First-principles data

formula, space group, case, method, remark, result
trigonal CoAg2Cu, P3m1, "Cd_Cu defect (next to 3 Ag, 3 Co and 6 Cu), 8.33% Cd doping", PBEsol+DMFT, "doubtful: the cells may differ in a second way, such as a distortion that only some of them made, so their differences needn't come from the stated change", max. long-lived d moment (PM state) 1.563 Bohr magnetons
tetragonal FeCo4Ni4, I4/mmm, -, PBEsol+DMFT, -, max. long-lived d moment (PM state) 2.245 Bohr magnetons; largest unscreened (instantaneous) d-shell local moment 2.599 Bohr magnetons
tetragonal LaMnRuC2, I-4m2, -, PBEsol+DMFT, -, max. long-lived d moment (PM state) 1.242 Bohr magnetons; largest unscreened (instantaneous) d-shell local moment 2.269 Bohr magnetons
monoclinic VSiO3, C2/c, "(001) slab, thickness t = 9.9 Å", PBEsol+DMFT, not the ground state, max. long-lived d moment (PM state) 2.956 Bohr magnetons; largest unscreened (instantaneous) d-shell local moment 3.020 Bohr magnetons
cubic Fe2Al3Si, Fd-3m, -, PBEsol+DMFT, -, max. long-lived d moment (PM state) 0.240 Bohr magnetons; largest unscreened (instantaneous) d-shell local moment 1.644 Bohr magnetons
orthorhombic MnAu14Ge, Amm2, "neutral V_Au defect (site 6 of 7), 32-site supercell", PBEsol+DMFT, -, max. long-lived d moment (PM state) 3.953 Bohr magnetons; largest unscreened (instantaneous) d-shell local moment 4.036 Bohr magnetons
trigonal MnNb2S4Se2, P3m1, "Zr_Nb defect (site 2 of 2), substituted fraction x = 1/8", PBEsol+DMFT, not the ground state, max. long-lived d moment (PM state) 2.935 Bohr magnetons; largest unscreened (instantaneous) d-shell local moment 3.228 Bohr magnetons
tetragonal La2Fe2GeSi, P4mm, -, PBEsol+DMFT, -, max. long-lived d moment (PM state) 0.381 Bohr magnetons; largest unscreened (instantaneous) d-shell local moment 1.787 Bohr magnetons
tetragonal RhIn6, P4/mmm, -, PBEsol+DMFT, -, max. long-lived d moment (PM state) 0.042 Bohr magnetons; largest unscreened (instantaneous) d-shell local moment 1.122 Bohr magnetons
orthorhombic ScFeCo2Sb2, Pmn21, "(010) slab, thickness t = 8.2 Å", PBEsol+DMFT, -, max. long-lived d moment (PM state) 2.411 Bohr magnetons; largest unscreened (instantaneous) d-shell local moment 2.672 Bohr magnetons
monoclinic Ba2V3O9, P21, "Ta_V defect (site 2 of 3), substituted fraction x = 1/6", PBEsol+DMFT, -, max. long-lived d moment (PM state) 1.003 Bohr magnetons; largest unscreened (instantaneous) d-shell local moment 1.586 Bohr magnetons
rhombohedral Nb2Co3Cu, R-3m, -, PBEsol+DMFT, -, max. long-lived d moment (PM state) 0.301 Bohr magnetons; largest unscreened (instantaneous) d-shell local moment 1.766 Bohr magnetons
monoclinic TiCo2Se3, P21/m, -, PBEsol+DMFT, -, max. long-lived d moment (PM state) 1.164 Bohr magnetons; largest unscreened (instantaneous) d-shell local moment 1.720 Bohr magnetons; quasiparticle mass enhancement 1/Z 2.906
Ca3MnNiO6, R-3c, -, PBEsol+DMFT, not the ground state, max. long-lived d moment (PM state) 2.926 Bohr magnetons; largest unscreened (instantaneous) d-shell local moment 3.125 Bohr magnetons
rhombohedral LiGaMn2O6, R3, "neutral V_Li defect, 40-site supercell", PBEsol+DMFT, -, max. long-lived d moment (PM state) 2.931 Bohr magnetons; largest unscreened (instantaneous) d-shell local moment 3.141 Bohr magnetons
cubic CrIr3, Pm-3m, "Pt_Ir defect, substituted fraction x = 1/24", PBEsol+DMFT, -, max. long-lived d moment (PM state) 1.187 Bohr magnetons; largest unscreened (instantaneous) d-shell local moment 2.322 Bohr magnetons
α-SnS, Pnma, "Mo substituting for Sn, 1 in 16", PBEsol+DMFT, -, max. long-lived d moment (PM state) 3.080 Bohr magnetons; largest unscreened (instantaneous) d-shell local moment 3.293 Bohr magnetons
monoclinic MnNiS4, C2/m, -, PBEsol+DMFT, -, max. long-lived d moment (PM state) 2.796 Bohr magnetons; largest unscreened (instantaneous) d-shell local moment 3.098 Bohr magnetons
tetragonal Hf2MnPd9, P4/mmm, "Sc_Hf defect, substituted fraction x = 1/4", PBEsol+DMFT, -, max. long-lived d moment (PM state) 4.119 Bohr magnetons; largest unscreened (instantaneous) d-shell local moment 4.192 Bohr magnetons
ZrRuSb, F-43m, -, PBEsol+DMFT, -, max. long-lived d moment (PM state) 0.132 Bohr magnetons; largest unscreened (instantaneous) d-shell local moment 1.453 Bohr magnetons
cubic Fe2Pd, Fd-3m, "neutral Fe_Pd defect, 24-site supercell", PBEsol+DMFT, -, max. long-lived d moment (PM state) 2.660 Bohr magnetons; largest unscreened (instantaneous) d-shell local moment 2.850 Bohr magnetons
orthorhombic AgCrSnSe4, Imma, -, PBEsol+DMFT, -, max. long-lived d moment (PM state) 3.269 Bohr magnetons; largest unscreened (instantaneous) d-shell local moment 3.482 Bohr magnetons
PdFe4Pt2, Cm, -, PBEsol+DMFT, -, max. long-lived d moment (PM state) 2.547 Bohr magnetons; largest unscreened (instantaneous) d-shell local moment 2.788 Bohr magnetons
LiNi2P2, I4/mmm, "Mg substituting for Li, 1 in 5", PBEsol+DMFT, -, max. long-lived d moment (PM state) 0.062 Bohr magnetons; largest unscreened (instantaneous) d-shell local moment 0.984 Bohr magnetons
Ru3Co, P63/mmc, "(10-10) surface, 4.6 Å film", PBEsol+DMFT, -, max. long-lived d moment (PM state) 0.546 Bohr magnetons; largest unscreened (instantaneous) d-shell local moment 1.624 Bohr magnetons; quasiparticle mass enhancement 1/Z 1.477
scheelite-type barium molybdate(VI), I41/a, "Co_Mo defect, substituted fraction x = 1/4", PBEsol+DMFT, -, max. long-lived d moment (PM state) 0.727 Bohr magnetons; largest unscreened (instantaneous) d-shell local moment 1.637 Bohr magnetons
tetragonal PtNi8, I4/mmm, "(100) slab, thickness t = 3.7 Å", PBEsol+DMFT, -, max. long-lived d moment (PM state) 0.676 Bohr magnetons; largest unscreened (instantaneous) d-shell local moment 1.044 Bohr magnetons; quasiparticle mass enhancement 1/Z 3.835
RuNi2Cu, R3m, "(11-20) surface, 6.4 Å film", PBEsol+DMFT, -, max. long-lived d moment (PM state) 0.574 Bohr magnetons; largest unscreened (instantaneous) d-shell local moment 1.687 Bohr magnetons; quasiparticle mass enhancement 1/Z 2.132
zinc-blende ZnSe, -, "Ni_Zn defect, 25% Ni doping", PBEsol+DMFT, -, max. long-lived d moment (PM state) 0.714 Bohr magnetons; largest unscreened (instantaneous) d-shell local moment 1.117 Bohr magnetons
cubic HfFe4Pt, F-43m, "neutral V_Pt defect, 24-site supercell", PBEsol+DMFT, -, max. long-lived d moment (PM state) 1.638 Bohr magnetons; largest unscreened (instantaneous) d-shell local moment 2.286 Bohr magnetons
tetragonal VMoNi12InGa, I4mm, -, PBEsol+DMFT, -, max. long-lived d moment (PM state) 0.325 Bohr magnetons; largest unscreened (instantaneous) d-shell local moment 1.904 Bohr magnetons; quasiparticle mass enhancement 1/Z 1.395
trigonal Cs2PtNiH6, P-3m1, -, PBEsol+DMFT, -, max. long-lived d moment (PM state) 0.037 Bohr magnetons; largest unscreened (instantaneous) d-shell local moment 0.906 Bohr magnetons